DFT results

Ag3Ga (Pm-3m, cubic) was studied in PBEsol (remark: doubtful), where its density of states within about 0.4 eV of the Fermi energy equals 0.348 states/eV per atom.